formula, space group, functional, E_form [eV per atom], experiment
C40 VSi2, -, "BEEF-vdW, with its ensemble's spread", -0.5, "formation enthalpy = -125.52 kJ/mol, or -0.43364 eV/atom (298 K)"
SmK3As2S8, "C2/c, monoclinic", optB88-vdW, -1.0, -